Computed values

Bi₂AuBa₄As₂ (C2/m) by r²SCAN+rVV10 => ΔEf -1.04 eV atom⁻¹
TaCrCo (Imma) by DFT (r2SCAN) => ε2 at 0.5 eV excluding the intraband (Drude) term 77, ε2 at 0.75 eV excluding the intraband (Drude) term 62, ε2 at 1 eV excluding the intraband (Drude) term 50, ε2 at 1.25 eV excluding the intraband (Drude) term 40, ε2 at 1.5 eV excluding the intraband (Drude) term 34, ε2 at 2 eV excluding the intraband (Drude) term 33
IrRh₁₅Fe₄ (P4/mmm) by DFT (r2SCAN) => Bader volume averaged over Fe sites 9.9 Å^3, Bader volume averaged over Rh sites 14.4 Å^3, Bader volume averaged over Ir sites 15.1 Å^3
FeMnTiSi (F-43m) by DFT (r2SCAN) => Si 3p PDOS per atom integrated over occupied states 3.1, Si 3p-band center vs. EF (occupied states) -4.21 eV